First-principles data

Within r²SCAN + dilute-defect thermodynamics, a Pt-on-Al antisite (Pt_Al) in Pt2Al3 in P-3m1 (crystallographic position 2d, occupied by Al in the ideal crystal) (remark: not checked against measurements) is found to have an effective formation energy at low temperature (stoichiometric crystal) of 2.73 eV.

Within r²SCAN+rVV10, the band of the symmetric stretch of H bonded to two Ga (mixed with the antisymmetric stretch of H bonded to two Ga; one mode per cell) at the reacting site after the step H2O(g) → OH* + H* (at an adatom and the nearest rest atom (bare Ga and bare Ga)) on clean GaN(0001)-2×2 with Ga adatoms (1.0 nm² cell) (remark: the product may have lower forms) is found to have a harmonic wavenumber of 1053 cm-1 and a harmonic wavenumber with D in place of H of 745 cm-1.

Within DFT-r2SCAN, F on O's site in amorphous InGaZnO4 (cooled at 3 K/ps) (remark: a learned potential made the glass; not checked against measurements; some sites trap no further electrons; some of its traps are shallow in r2SCAN, and may ionise in a larger cell) is found to have a standard deviation over sites of the transition level (+1/-1) of 0.24 eV.

CHCHCHC* on NiSi(010) (Ni/Si termination, cell with b < a < c) was studied in rev-vdW-DF2 (remark: the surface itself rearranges), where its shortest bond from adsorbate C to surface Si equals 1.85 Å, its shortest bond from adsorbate C to surface Ni equals 2.02 Å, its longest C-C bond length within the adsorbate equals 1.45 Å and its longest C-H bond length within the adsorbate equals 1.10 Å.